DFT results

1. amorphous InGaZnO4, In atom (bonded to 6 O; 2.67 Å from the defect) at interstitial H (charge -1; as a hydroxyl; nearest metals Ga at 2.5 Å, In at 2.7 Å, In at 2.9 Å, In at 2.9 Å and Zn at 3.0 Å): HSE06 on r2SCAN geometries (remark: such values missed their lab check, which had only other elements; a learned potential made the glass; it may ionize in a larger cell; metals trap two of the electrons, and in HSE06 such forms are almost never as stable as charge +1; includes a lasting rearrangement of the glass) ¹¹⁵In quadrupole coupling C_Q (eQV_zz/h) -226 MHz